Relaxed structures from a DFT study of the aqueous oxidation of the Ge-Si bond of Ge(OH)3-SiH3 (a cluster model of SiGe) by H2O2 with HF; 3 further explicit waters, its parts already together, multistep oxidation

They can include metastable forms and fragments. Learned potentials proposed many of the starting structures.

The reactants' complex (1 F, 1 Ge, 15 H, 8 O and 1 Si atoms, singlet), relaxed in B3LYP-D4 in a continuum of water:
26
pbc="F F F"
O -0.897 1.156 0.32
Ge 0.877 1.389 0.165
O 1.469 -0.334 -0.054
O 1.222 2.175 -1.411
Si 1.784 2.575 2.032
O 0.286 0.124 -3.097
O 0.975 -1.071 -2.675
F -1.921 -0.163 -1.758
O -1.534 -0.362 2.518
O -0.231 -2.23 0.996
O -1.855 -2.387 -0.908
H -1.301 0.693 -0.46
H 2.42 -0.43 0.125
H 0.955 1.565 -2.139
H 1.313 1.89 3.256
H 3.259 2.524 1.917
H 1.284 3.967 1.964
H -0.613 0.022 -2.671
H 1.222 -0.863 -1.736
H -1.504 -2.986 -1.59
H -1.395 0.26 1.762
H -2.494 -0.478 2.58
H 0.462 -1.616 0.65
H -0.725 -1.674 1.651
H -1.159 -2.367 -0.112
H -1.899 -1.377 -1.326

The products' complex (1 F, 1 Ge, 15 H, 8 O and 1 Si atoms, singlet), relaxed in B3LYP-D4 in a continuum of water:
26
pbc="F F F"
O -0.808 2.542 -0.309
Ge -1.682 1.149 -0.934
O -2.911 0.447 0.117
O -2.629 1.658 -2.341
Si -0.682 -1.718 -1.805
O -0.497 -0.117 -1.382
O 0.387 -0.516 2.558
F -1.911 -0.916 2.174
O 2.147 0.314 -0.634
O 2.117 -1.896 1.028
O 1.162 1.809 1.399
H -0.111 2.313 0.361
H -2.531 -0.044 0.888
H -2.109 2.174 -2.978
H -1.772 -1.855 -2.8
H 0.607 -2.153 -2.388
H -0.999 -2.531 -0.608
H 1.254 0.265 -1.043
H 0.629 0.394 2.243
H -0.859 -0.739 2.334
H 2.76 0.551 -1.347
H 2.233 -1.201 0.34
H 1.8 -2.68 0.553
H 0.969 -1.122 2.021
H 1.703 2.479 1.844
H 1.733 1.393 0.708

An intermediate (1 F, 1 Ge, 15 H, 8 O and 1 Si atoms, singlet), relaxed in B3LYP-D4 in a continuum of water:
26
pbc="F F F"
O 0.26 -1.347 1.057
Ge -0.58 -2.497 -0.314
O 0.5 -1.757 -1.661
O -2.033 -1.096 -0.636
Si 2.211 1.935 1.471
O 1.88 1.101 -2.298
O 0.724 0.51 -2.915
F -1.171 -0.908 2.912
O 1.374 1.023 0.356
O -1.155 1.363 -0.967
O -3.401 -0.929 1.601
H 2.631 0.66 -2.736
H 0.795 -2.453 -2.27
H -2.643 -1.054 0.169
H 1.534 1.702 2.764
H 3.628 1.5 1.544
H 2.159 3.372 1.109
H -0.645 1.258 -1.797
H -0.378 -1.133 1.921
H 1.672 1.016 -0.59
H 0.659 -0.492 0.745
H -1.702 -0.148 -0.777
H 0.624 -0.371 -2.42
H -0.449 1.411 -0.291
H -3.902 -1.728 1.827
H -2.593 -0.939 2.193

An intermediate (1 F, 1 Ge, 15 H, 8 O and 1 Si atoms, singlet), relaxed in B3LYP-D4 in a continuum of water:
26
pbc="F F F"
O 1.663 -0.756 3.812
Ge 0.349 -0.285 2.576
O 1.312 1.114 1.683
O -0.513 0.764 3.857
Si -0.914 -1.696 0.507
O 0.133 2.285 -0.234
O -1.223 2.429 0.224
F -1.666 -2.427 -0.843
O -1.945 -0.503 -2.808
O 0.188 0.865 -2.372
O 2.198 -0.727 -2.094
H 2.217 -1.47 3.46
H 1.689 1.755 2.308
H -1.352 1.099 3.505
H -1.404 -2.599 1.564
H 0.489 -1.85 0.075
H -1.541 -0.368 0.381
H 0.61 1.816 0.559
H -1.258 3.369 0.475
H 0.968 0.214 -2.271
H -1.948 -0.854 -3.713
H -1.939 -1.289 -2.223
H 0.116 1.408 -1.503
H 1.992 -1.447 -1.475
H -0.669 0.323 -2.529
H 2.448 -1.17 -2.921

An intermediate (1 F, 1 Ge, 15 H, 8 O and 1 Si atoms, singlet), relaxed in B3LYP-D4 in a continuum of water:
26
pbc="F F F"
O -0.645 -1.221 -3.985
Ge -1.589 -2.04 -2.564
O -2.422 -0.369 -2.064
O -0.132 -1.667 -1.302
Si 2.692 1.152 0.966
O -0.905 1.353 -0.931
O 0.374 0.916 -1.439
F 3.684 0.961 -0.336
O 0.935 1.462 2.967
O -0.874 -1.797 1.226
O -1.125 0.687 1.525
H -1.574 0.721 -1.399
H -0.599 -1.821 0.257
H 0.614 -2.268 -1.456
H 1.902 -0.088 1.011
H 1.941 2.385 0.682
H 3.62 1.289 2.107
H -1.72 -2.269 1.272
H -3.22 -0.535 -1.538
H -0.838 -1.691 -4.811
H 0.901 2.363 3.328
H 1.081 0.885 3.735
H 0.307 -0.088 -1.366
H -1.05 -0.356 1.466
H -0.36 1.019 2.092
H -0.998 1.018 0.556

An intermediate (1 F, 1 Ge, 15 H, 8 O and 1 Si atoms, singlet), relaxed in B3LYP-D4 in a continuum of water:
26
pbc="F F F"
O -0.472 0.361 -2.099
Ge -0.859 1.593 -0.736
O 0.971 2.092 -0.442
O -0.53 0.098 0.713
Si -3.126 -2.28 -0.863
O 2.564 -0.04 -0.556
O 1.956 -0.789 0.515
F -3.798 -2.904 0.555
O -2.311 -1.419 -2.73
O 3.092 0.375 2.59
O 1.664 2.639 2.141
H 2.029 0.809 -0.563
H 2.422 -0.432 1.335
H -0.674 0.402 1.626
H -3.416 -0.853 -0.629
H -3.958 -3.016 -1.836
H -1.74 -2.746 -0.664
H 2.859 -0.019 3.444
H 1.217 2.858 -0.987
H 0.423 -0.015 -2.044
H -1.916 -2.075 -3.327
H -1.581 -0.756 -2.529
H 0.402 -0.286 0.68
H 2.57 1.219 2.534
H 1.362 2.47 1.211
H 0.849 2.714 2.66

An intermediate (1 F, 1 Ge, 15 H, 8 O and 1 Si atoms, singlet), relaxed in B3LYP-D4 in a continuum of water:
26
pbc="F F F"
O 0.372 1.283 2.162
Ge 1.183 2.005 0.671
O 0.202 0.612 -0.678
O 2.677 0.829 0.689
Si 0.727 1.092 -3.165
O 1.012 -1.848 0.021
O 2.412 -1.76 0.357
F 1.059 1.411 -4.752
O -2.455 0.723 -0.29
O -0.151 -1.535 2.363
O -2.758 -1.152 1.766
H 0.353 0.307 2.239
H -0.788 0.643 -0.565
H 3.361 1.144 0.076
H 0.002 -0.191 -3.216
H 2.06 1.022 -2.539
H -0.089 2.245 -2.747
H 0.481 -0.327 -0.47
H 2.546 -0.767 0.487
H -2.712 -0.513 1.019
H -2.987 0.562 -1.087
H -2.715 1.609 0.011
H 0.569 -1.859 0.921
H -0.027 -2.136 3.112
H -1.132 -1.469 2.211
H -3.205 -1.932 1.403

The reactants' complex (1 F, 1 Ge, 15 H, 8 O and 1 Si atoms, singlet), relaxed in B3LYP-D4 in a continuum of water:
26
pbc="F F F"
O -1.155 1.103 0.342
Ge 0.421 1.015 -0.563
O 1.723 1.054 0.682
O 0.6 -0.674 -1.138
Si 0.469 2.711 -2.255
O 2.352 -0.78 2.566
O 1.127 -1.504 2.793
F -3.116 0.289 -0.819
O 0.886 -2.809 0.512
O -1.605 -1.159 -2.66
O -0.985 0.234 2.83
H -1.108 0.748 1.284
H 1.915 1.952 0.999
H -0.157 -0.917 -1.737
H -0.745 2.528 -3.083
H 1.701 2.511 -3.05
H 0.469 4.027 -1.578
H 2.091 -0.094 1.894
H -2.264 -0.725 -2.08
H -2.306 0.639 -0.31
H 0.809 -2.039 -0.108
H 1.044 -2.07 1.965
H 1.7 -3.266 0.251
H -1.874 -2.09 -2.694
H -1.762 -0.275 3.108
H -0.233 -0.409 2.85

An intermediate (1 F, 1 Ge, 15 H, 8 O and 1 Si atoms, singlet), relaxed in B3LYP-D4 in a continuum of water:
26
pbc="F F F"
O 0.785 -2.625 0.007
Ge 0.166 -1.864 -1.608
O -1.417 -1.323 -0.747
O 1.041 0.033 -1.192
Si -1.584 2.634 0.441
O -1.309 0.24 1.254
O -0.532 1.321 0.664
F 2.777 -0.092 2.403
O 0.743 -1.285 2.253
O -3.203 -0.118 -2.501
O 3.488 -0.109 -0.192
H 0.793 -1.84 1.41
H -2.052 -0.932 -1.393
H 0.523 0.545 -0.524
H -0.688 3.661 -0.131
H -2.141 3.043 1.748
H -2.665 2.255 -0.495
H -1.392 -0.413 0.452
H -0.006 -0.667 2.073
H 1.598 -3.134 -0.139
H 1.833 -0.625 2.343
H 1.984 -0.011 -0.845
H -3.23 0.821 -2.253
H -2.866 -0.117 -3.411
H 4.034 0.665 -0.397
H 3.322 -0.062 0.779
